First-principles data

compound & system & functional & remark & result \\
\hline
Ga dangling bond (backed by two As and one O) with an added Br near the Al$_{2}$O$_{3}$/cation-terminated In$_{0.5}$Ga$_{0.5}$As(001) interface & 0.4 Å beneath interface 1 in In$_{0.5}$Ga$_{0.5}$As, upper cation-terminated (001) In$_{0.5}$Ga$_{0.5}$As–Al$_{2}$O$_{3}$ interface & HISS & one site in one model; the site was built around H, so may be tight; a lower structure may be missing; not checked against measurements & bromine binding energy (positive when bound, relative to the free atom) for a charge-conserving reaction at q = 0 3.42 eV; binding energy relative to an isolated Br atom (positive if bound) with the Fermi level at the valence band maximum of In$_{0.5}$Ga$_{0.5}$As 2.41 eV; bromine binding energy referenced to the isolated atom (Fermi energy at the center of the In$_{0.5}$Ga$_{0.5}$As bandgap, positive if favorable) 2.83 eV; Br binding energy E$_{b}$ (free-atom reference, positive if bound, E$_{F}$ at the In$_{0.5}$Ga$_{0.5}$As CBM) 3.25 eV \\
Ga DB (N_3 back-bonds) with added Br, SiO$_{2}$ on polar GaN, near-interface & at a depth of 0.7 Å in GaN, measured from interface 1 between its Ga face (0001) and SiO$_{2}$ & HISS & one site in one model; the site was built around H, so may be tight; a lower structure may be missing; the passivant also bonds to other atoms; not checked against measurements & binding energy relative to an isolated Br atom (positive if bound) with the Fermi level at the valence band maximum of GaN 1.46 eV \\